La4SbTe7 (P-4m2) by r²SCAN+rVV10 => barycentre of the filled part of the Sb 5p band referenced to the Fermi energy -2.59 eV, Te 5s PDOS per atom integrated over occupied states 1.7, barycentre of the filled part of the Te 5s band referenced to the Fermi energy -11.28 eV, Te 5p PDOS per atom integrated over occupied states 4.3, barycentre of the filled part of the Te 5p band referenced to the Fermi energy -2.92 eV
V6Mo5Mn (Immm) by r²SCAN => ⟨V_Bader⟩(V) 10.9 Å3, ⟨V_Bader⟩(Mo) 17.9 Å3, ⟨V_Bader⟩(Mn) 14.6 Å3
NaLiHg2Cl6 (R-3) by r²SCAN+rVV10 => E_above_hull 30 meV atom⁻¹, atomisation energy per atom 2.54 eV/atom, crystallographic density D_x 4.58 g/cm^3, energy of formation including the spin-orbit interaction -1.329 eV/atom
Pd2Se (C2/c) by r²SCAN => ⟨V_Bader⟩(Pd) 15.9 Å3, ⟨V_Bader⟩(Se) 17.7 Å3